HfZr3O (hafnium zirconium oxide) in Pm-3m, No. 221 | r2SCAN meta-GGA | formation enthalpy: -1.2 eV/atom
Ti2Ni2Cu2GaAl in P-4m2 | r2SCAN meta-GGA | ρλ figure of merit along the worst transport axis: 17.3 ×10⁻¹⁶ Ω m²
Ba2Sr2In2N in I41/amd | r2SCAN meta-GGA | DOS at the Fermi level: 0.63 per eV per atom
YbCl2 (ytterbium chloride) in Pbca, No. 61 | r2SCAN meta-GGA | n(Yb 5d) per atom summed over filled states: 0.9 | DOS-weighted average of E − E_VBM over occupied Yb 5d states: -6.47 eV | n(Yb 4f) per atom summed over filled states: 14 | DOS-weighted average of E − E_VBM over occupied Yb 4f states: -0.08 eV | n(Cl 3p) per atom summed over filled states: 5.4 | DOS-weighted average of E − E_VBM over occupied Cl 3p states: -6.09 eV
C7H4N3OTl in P-1 | r2SCAN+rVV10 | Vzz at the Tl nucleus: 7.64 ×10²¹ V/m² | quadrupole asymmetry parameter for thallium: 0.59 | Vzz at the O nucleus: 19.6 ×10²¹ V/m² | quadrupole asymmetry parameter for oxygen: 0.87 | O quadrupolar coupling magnitude: 12.1 MHz | highest NQR transition frequency for O: 3.27 MHz
intermetallic Sc2RhGa3 in P63/mmc, No. 194 | r2SCAN meta-GGA | n(Ga 4p) per atom summed over filled states: 2.4 | normalized first moment of the occupied Ga 4p projected density of states about EF: -3.63 eV
intermetallic VMnNi6 in P4/mmm, No. 123 | r2SCAN meta-GGA (remark: metallic, and in good metals electrons carry most of the heat) | K/G: 2.01 | longitudinal acoustic velocity: 6.34 km s⁻¹ | speed of sound (transverse waves): 3.47 km s⁻¹ | mean sound speed: 3.87 km s⁻¹ | TD: 518 K | minimum lattice thermal conductivity: 1.5 W/(m K)
RbTl2TaCl8 (rubidium thallium tantalum chloride) in P2/m, No. 10 | r2SCAN + SOC | spin-splitting energy ΔE (VB): 0.00 meV | spin-splitting coefficient αVB: 0.00 eV Å | SOC-induced conduction-band spin splitting: 0.00 meV | coefficient α of the linear-in-k spin splitting in the conduction band: 0.00 eV Å